Computed values

We ran r²SCAN on Ag diffusion along the coincidence interface of Cu(111) with Ta-terminated trigonal Ta2N(0001) (near-coincidence 13:9 cell, rotated through 13.9°, Ta<sub>2</sub>N layer under -1.2% and -1.2% in-plane strain) (remark: this method missed its lab check; an idealized interface) and found that its migration barrier of the Ag_Cu–V_Cu complex in the [-101] direction is 1.44 eV and its migration barrier of the Ag_Cu–V_Cu complex in the [1-21] direction is 1.44 eV.